DFT results

Q: What does r²SCAN give for NiCuSi2 [P-4m2] (no spin)?
A: The density is 5.89 g/cm³, the cohesive energy is 4.73 eV/atom and the states at Fermi level is 0.183 per eV per atom.

Q: What does r2SCAN+U give for Ni3VO5 [C2/m]?
A: The density is 5.70 g/cm³ and the energy above competing phases is 21 meV/atom.

Task: estimate the r2SCAN+rVV10 result for Bi₂TiTe₅ [P-3] (spin-unpolarized).
Answer: density 6.79 g/cm³, cohesive energy 3.27 eV/atom and states at Fermi level 0.16 per eV per atom

Q: What does r2SCAN+rVV10 give for CuAuSe [P2₁] (spin-unpolarized)?
A: The density is 9.32 g/cm³, the cohesive energy is 3.59 eV/atom and the states at Fermi level is 0.01 per eV per atom.

Q: What does r2SCAN+rVV10 give for AuNbSe4 [C2/m]?
A: The density is 7.13 g/cm³, the energy above competing phases is 32 meV/atom, the cohesive energy is 4.10 eV/atom and the states at Fermi level is 0.06 per eV per atom.

Task: estimate the r2SCAN+rVV10 result for Au₂SbSe₃ [P-1].
Answer: density 7.36 g/cm³, energy above competing phases 141 meV/atom, cohesive energy 3.11 eV/atom and states at Fermi level 0.21 per eV per atom

Task: estimate the r²SCAN result for LaAlO₃ (LAO) [I4/mcm].
Answer: density 6.52 g/cm³, energy above competing phases -69 meV/atom and cohesive energy 6.83 eV/atom
Experimentally, LaAlO3 (perovskite, R-3c) has a density of 6.532 g/cm³ (from unit-cell volume).

Task: estimate the r2SCAN+rVV10 result for Sc(AsF₆)F₂ [C2/c].
Answer: density 2.98 g/cm³, energy above competing phases -1 meV/atom and cohesive energy 4.50 eV/atom

Task: estimate the r2SCAN+U result for Sc₂GaTiO₆ [P-31c].
Answer: density 3.95 g/cm³ and energy above competing phases 38 meV/atom

Q: What does r2SCAN+U give for Mn₂InUO₆ [R3]?
A: The density is 7.20 g/cm³ and the energy above competing phases is 9 meV/atom.

Task: estimate the r²SCAN result for TmB13C [Ima2].
Answer: density 4.59 g/cm³

Q: What does r²SCAN give for Lu2Fe4GeSiC2 [Cm]?
A: The density is 8.57 g/cm³, the energy above competing phases is 357 meV/atom, the cohesive energy is 5.17 eV/atom and the states at Fermi level is 0.54 per eV per atom.